We ran rev-vdW-DF2 on Ru lattice self-diffusion (remark: the same calculation in r2SCAN missed its lab check) and found that its migration barrier of the Ru vacancy is 2.32 eV and its migration barrier of the Ru self-interstitial is 0.18 eV.